Calculated properties

Q: What does HSEsol give for tetragonal O6SnSr2Ti (P4/mmm, no. 123)?
A: The calculated electronic band gap is 3.33 eV.

Q: What does DFT-LDA give for a freestanding sheet of ordered W0.5Mo0.5SSe?
A: The calculated electronic band gap is 1.47 eV.